## freestanding HfO2 membrane with (111) faces and 5 cation layers, derived from the polar oIII polymorph (Pca2_1), P ∥ c, 2 × (O → 2 F) per face, 45 Å² cell
one-shot HSE06 on r2SCAN+rVV10 orbitals and geometries results
remark: not checked against measurements; includes the effect of the field from its faces' net charge
surface excess energy per unit area, averaged over the top and bottom surfaces and referenced to the crystal and free HF and H2O at 0 K: -0.063 J/m^2
excess energy over the bulk monoclinic (P21/c) polymorph and free HF and H2O molecules at 0 K: 54.2 meV per cation